Formula, System, Functional, Remark, "Infrared intensity I⊥ (per cell, field perpendicular to the surface plane) [km/mol]"
α-cristobalite SiO2(101) surface with 4.9 single silanol groups per nm², "band of the O-H stretch of weakly hydrogen-bonded OH bonded to Si (3 modes per cell) at the reacting site after the step O-H* + SiMe3Cl → O-SiMe2Cl* + CH4, 1.6 nm² surface cell", rev-vdW-DF2, not checked against measurements; the product may have lower forms, 210